Computed values

* RaSe2 (C2/c): PBEsol enthalpy of formation -1.31 eV/atom
* NiSi2P3 (Imm2): HSE06 (remark: doubtful: it includes the strain energy of another functional's geometry) enthalpy of formation -0.31 eV/atom
* ZnCuP (P-62m): TM (remark: doubtful: it includes the strain energy of another functional's geometry) enthalpy of formation 0.00 eV/atom
* HfSi (hafnium monosilicide) (P63/mmc): r2SCAN enthalpy of formation -0.21 eV/atom; vs experimental value: HfSi (Pnma): formation enthalpy -142.26 kJ/mol
* In3GaTe2SeS (Cm): PBEsol+D3(BJ) (remark: doubtful: it includes the strain energy of another functional's geometry) enthalpy of formation -0.33 eV/atom
* NiRhAl2 (P3m1): r2SCAN enthalpy of formation -0.28 eV/atom
* Ga3Al2P2Sb3 (R3m): MS0 (remark: doubtful: it includes the strain energy of another functional's geometry) enthalpy of formation -0.30 eV/atom
* K2Na2PbO4 (C2/m): LDA enthalpy of formation -1.56 eV/atom
* thortveitite-type scandium pyrosilicate: BEEF-vdW enthalpy of formation -3.23 eV/atom
* FeIr4 (I4/m): HSE06 (remark: not the ground state) enthalpy of formation -0.13 eV/atom
* IrCu2 (P-3m1): HSE06 enthalpy of formation 0.07 eV/atom
* Ba2SrNiO4 (C2/c): r2SCAN enthalpy of formation -2.38 eV/atom
* Ba3PtN (Pm-3m): r2SCAN enthalpy of formation -0.50 eV/atom
* In5N3As2 (C2): PET-OMAD-S (machine-learned potential) enthalpy of formation 0.03 eV/atom
* RuWO5 (I4mm): PBEsol enthalpy of formation -1.38 eV/atom
* KCo2P2 (I4/mmm): SevenNet-0 (machine-learned potential) enthalpy of formation -0.63 eV/atom